formula; system; theory; remark; shortest bond from adsorbate Cl to surface Hf [Å]; largest adsorption-induced change in Cl-Cl bond length [Å]
Cl2 adsorbed on amorphous HfO2 with 6.7 F per nm²; coverage 0.84 per nm², intact; r2SCAN+rVV10; "one small patch, and a learned potential made the glass; the surface is metastable, as it has a lower form"; 3.07; 0.034